DFT results

[SevenNet-l3i5 (machine-learned potential)] Pd6Ge2Si (P-62c): bulk modulus = 164 GPa
[PBE+D4] In3P2As (I-4m2): bulk modulus = 61 GPa